DFT results

- decomposition PtCl2* → PtCl* + Cl* over Si-terminated PtSi(011), indexed with b < a < c: harmonic transition-state theory on r2SCAN+rVV10//rev-vdW-DF2 (remark: the same calculation in rev-vdW-DF2 missed its lab check on barriers; the surface itself rearranges) log10 of the forward rate constant in s⁻¹ at 200 °C 6.8, log10 of the forward rate constant in s⁻¹ at 300 °C 7.7, log10 of the forward rate constant in s⁻¹ at 400 °C 8.4, log10 of the reverse rate constant in s⁻¹ at 300 °C, per site at unit coverages 2.2
- amorphous InGaZnO4 generated with a cooling rate of 3 K/ps, Ga atom (bonded to 5 O; 2.11 Å from the defect) at an O vacancy holding two H (charge +2; as one H on metal and a hydroxyl; the missing O was bonded to 3 Ga; nearest metals Ga at 1.6 Å, Ga at 2.1 Å, Ga at 2.7 Å, Ga at 2.9 Å and In at 3.4 Å): LAK on r2SCAN geometries (remark: such values missed their lab check; a learned potential made the glass; includes a lasting rearrangement of the glass) ⁷¹Ga C_Q 22.3 MHz
- gas-phase ion-pair formation e⁻ + BHMe → BMe⁺ + H⁻ + e⁻: ωB97M-V//ωB97X-D3(BJ) (remark: not checked against measurements) E_th (thermochemical, 0 K) 11.08 eV
- capacitor at V = 0 (film: wurtzite Al0.67Sc0.33N (0001), both electrodes: NbN (111) with N termination), 8 cation planes in the film, cation-ordered with zigzag chains of the minority species, lattice mismatch taken up by straining the rock-salt NbN, sharp-interface monodomain model: PBEsol on r2SCAN+rVV10 geometries (remark: the same calculation in r2SCAN+rVV10 missed its lab check; the electrode is strained by up to 5.0%; an electrode reconstructed; includes any change in the interface's bonding) Φ_n(P away from electrode) − Φ_n(P toward electrode) 0.12 eV
- the aqueous cleavage of the Si-N bond of Si(NH2)F2-NHSiH3 (a cluster model of silicon nitride) by water (helped by H3PO4), 3 further explicit waters, etchant at 1 mol/L, associative path: B3LYP-D4/C-PCM (remark: this method missed its lab check; probably overstates the barrier, as another protonated group would leave first; ωB97M-V's Si-N barriers are far below those from measured etch rates) free energy rise between the two structures that determine the ωB97M-V barrier (25 °C) 60.1 kJ mol⁻¹
- aqueous conversion of [SiO2F2]²⁻ (tetrahedral, singlet) to [SiF2(OH)4]²⁻ (octahedral, singlet), water gained or lost referenced to the liquid: ωB97M-V/SMD//B3LYP-D4 with 12 explicit outer waters and a learned potential's vibrations (remark: not checked against measurements; unsure by about 10 kJ/mol) ΔG° at 25 °C 32.0 kJ mol⁻¹
- hydroxylated β-Ga2O3(010), with 5.8 terminal OH and 5.8 bridging OH per nm², reaction O-GaMe2* + N2O → O-GaMe(OMe)* + N2 (oxidant's insertion; following O-H* + GaMe3 → O-GaMe2* + CH4; the grafted Ga is bonded to one O and one OH of the surface), 1.37 nm² cell: transition-state theory on rev-vdW-DF2//r2SCAN+rVV10 (remark: not checked against measurements) log10 r (r in s⁻¹ per free site), from the gas phase at 1 Torr and 100 °C -19.4, log10 r (r in s⁻¹ per free site), from the gas phase at 1 Torr and 200 °C -14.6, log10 r (r in s⁻¹ per free site), from the gas phase at 1 Torr and 300 °C -11.5, log10 r (r in s⁻¹ per free site), from the gas phase at 1 Torr and 400 °C -9.2, lg(k/s⁻¹), adsorbed state → TS, at 100 °C -12.7, lg(k/s⁻¹), adsorbed state → TS, at 200 °C -7.2
- cubic TiN (space group Fm-3m, no. 225), free-standing 2.99 nm thick (110) film, 20 monolayers, 300 K, transport along [001]: PBEsol on rescaled r2SCAN geometries (remark: not checked against measurements) width-normalised ballistic conductance for a chemical potential shift of -0.2 eV 36.0 G₀/nm, width-normalised ballistic conductance for a chemical potential shift of -0.1 eV 38.2 G₀/nm, width-normalised ballistic conductance for a chemical potential shift of +0.1 eV 40.8 G₀/nm, width-normalised ballistic conductance for a chemical potential shift of +0.2 eV 41.8 G₀/nm
- cubic Cu2O (space group Pn-3m, no. 224), cobalt substitutional on copper: r2SCAN meta-GGA nearest-neighbour Co–O distance, charge state +1 1.84 Å, Co dopant offset from the lattice site at q = +1 0.00 Å, nearest-neighbour Co–O distance, charge state 0 1.84 Å, Co dopant offset from the lattice site at q = 0 0.00 Å
- single gas-phase pair of neutral Mo and Au atoms, lowest electronic state found, unrestricted calculation: scalar-relativistic ωB97M-V (remark: unlike r2SCAN's) net number of unpaired electrons at 0.45 Å 1, net number of unpaired electrons at 0.7 Å 3, net number of unpaired electrons at 1.5 Å 3
- gaseous MoMeCl, name: chloro(methyl)molybdenum: ωB97M-V without VV10//ωB97X-D3(BJ) permanent dipole moment 3.44 D
- triclinic MoOBr4 (space group P-1, no. 2): RPBE//rev-vdW-DF2 (remark: not checked against measurements; has imaginary modes) formation free energy at 200 °C, harmonic approximation, from elemental solid Mo plus O2 and Br2 gases at 1 and 1 bar respectively -0.434 eV per atom, formation free energy at 300 °C, harmonic approximation, from elemental solid Mo plus O2 and Br2 gases at 1 and 1 bar respectively -0.371 eV per atom, formation free energy at 400 °C, harmonic approximation, from elemental solid Mo plus O2 and Br2 gases at 1 and 1 bar respectively -0.308 eV per atom
- zinc-blende Ge0.5Si0.5, yttrium substitutional on silicon: r2SCAN meta-GGA number of unpaired electrons per defect of charge +1 0.0, number of unpaired electrons per defect of charge 0 1, number of unpaired electrons per defect of charge -1 0.0, on-site magnetic moment of Y in the 0 charge state, integrated over the PAW sphere 0.08 Bohr magnetons
- amorphous Ga-Zn oxide (Ga:Zn = 1:5), Zn atom (bonded to 4 O at 1.97 to 2.00 Å), defect-free, quenched sample 1: r2SCAN meta-GGA (remark: such values missed their lab check; a learned potential made the glass) ⁶⁷Zn quadrupole coupling constant (C_Q) 11.1 MHz, EFG asymmetry parameter η 0.31
- Ru(0001), with a quarter layer of O in hcp hollows (2×2), reaction aniline → C6H6N* + H* (by C-H scission, on the surface's metal atoms), 1.01 nm² cell, gas at 10 Pa: transition-state theory on r2SCAN+rVV10 (remark: this method missed its lab check on sticking probabilities; assumes that the H is carried off) log10 of the net rate per site in s⁻¹ at 150 °C, ignoring competing reactions 1.7, log10 of the net rate per site in s⁻¹ at 250 °C, ignoring competing reactions 3.7, log10 of the net rate per site in s⁻¹ at 350 °C, ignoring competing reactions 4.2, log10 of the net rate per site in s⁻¹ at 450 °C, ignoring competing reactions 3.9
- layered hexagonal (held flat) GaN with Lu on 50% of the cation sites, stress-free, one quasi-random Ga24Lu24N48 cell: HSE06 on r2SCAN+rVV10 geometries (remark: not checked against measurements) highest occupied level relative to that of the wurtzite phase, aligned at the anions 0.89 eV, conduction band edge position relative to the wurtzite conduction band edge, aligned at the anions -0.09 eV
- Si(001)-2×1 with adsorbed H on all spectator sites, band of the Ge-H stretch of GeH bonded to three Si (one mode per cell) at the reacting site before the step I* + H* → HI(g) (at facing atoms of two dimer rows (Si-I and Ge-H)), supercell cross-section 2.4 nm²: rev-vdW-DF2 (remark: not checked against measurements) integrated IR absorption intensity per cell, polarised along the surface normal 18 km/mol
- the reaction CHNC(CH3)NC* → CH3CNCH* + CN* on Ir(111): harmonic transition-state theory on rev-vdW-DF2 (remark: this method missed its lab check on barriers) log10 of the forward rate constant in s⁻¹ at 200 °C -4.2, log10 of the forward rate constant in s⁻¹ at 300 °C -1.2, log10 of the forward rate constant in s⁻¹ at 400 °C 1.0, log10 of the reverse rate constant in s⁻¹ at 300 °C, per site at unit coverages 7.4
- tetragonal (P42/nmc) ZrO2 with La on 6.25% of the cation sites and Nb on 6.25% of the cation sites, clamped to the polar phase's (001) plane at 0% biaxial strain, in its own lowest orientation, one quasi-random Zr28La2Nb2O64 cell: r2SCAN+rVV10 (remark: this method missed its lab check) mean static dielectric constant at fixed strain 48.0, out-of-plane static permittivity at fixed strain, fourfold axis in plane 59.8, lowest principal static dielectric constant at constant strain 20.2, intermediate principal low-frequency dielectric constant at constant strain, ionic plus electronic 59.3, greatest principal value of the static relative permittivity tensor at zero strain change 64.3
- Ti(CH3CH(CH2)CH3)(CH3)Cl2 adsorbed on a (110)-oriented, aluminum-terminated Al3Ti substrate: rev-vdW-DF2 shortest Ti(adsorbate)–Ti(surface) bond length 2.70 Å, smallest bond length between Ti of the adsorbate and Al of the surface 2.80 Å, smallest bond length between C of the adsorbate and Al of the surface 2.12 Å, smallest bond length between Cl of the adsorbate and Al of the surface 2.39 Å, length of the longest Ti-C bond within the adsorbed species 2.49 Å, longest C–C bond in the adsorbed species 1.55 Å
- initially clean diamond(100)-(2×1) with symmetric dimers after adsorption of 11.9 F atoms per nm², 1.01 nm^2 surface supercell: r2SCAN+rVV10 (remark: from a provisional projection; r2SCAN+rVV10's magnetism here may be an artefact) average ICOHP of the F-C bonds for added F coordinated to 1 C -12.86 eV, mean F-C bond order (ICOBI) for added F bonded to 1 C 0.92
- reaction Ru(O)H2(g) + e⁻ → Ru(O)H⁺(g) + H(g) + 2e⁻: B2GP-PLYP-D3(BJ)//ωB97X-D3(BJ) (remark: not checked against measurements; a ground state's spin is unsure) E_th (thermochemical, 0 K) 11.73 eV
- amorphous multicomponent oxide with In, Ga and Zn cations in a mole ratio of 1:3:6, Ga atom (bonded to 4 O; 3.75 Å from the defect) at an O vacancy (charge +2; the missing O was bonded to 2 In, 1 Ga and 1 Zn; nearest metals In at 2.0 Å, Zn at 2.2 Å, Ga at 2.3 Å, In at 2.7 Å and Zn at 3.3 Å): r2SCAN meta-GGA (remark: such values missed their lab check; a learned potential made the glass; includes a lasting rearrangement of the glass) ⁷¹Ga C_Q 13.4 MHz, EFG asymmetry parameter η 0.56
- scission of surface-bound SiCl3CH3 into surface-bound CH3 and SiCl3 on W(110): harmonic transition-state theory on optB88-vdW//rev-vdW-DF2 (remark: the same calculation in rev-vdW-DF2 missed its lab check on barriers; the path may rise further; only an estimate, as no saddle converged; further bonds break past the saddle) log10 of the forward rate constant in s⁻¹ at 200 °C 11.2, log10 of the forward rate constant in s⁻¹ at 300 °C 11.3, log10 of the forward rate constant in s⁻¹ at 400 °C 11.5, log10 of the reverse rate constant in s⁻¹ at 300 °C, per site at unit coverages -1.5, log10 of the reaction probability per gas-surface collision at 300 °C -0.1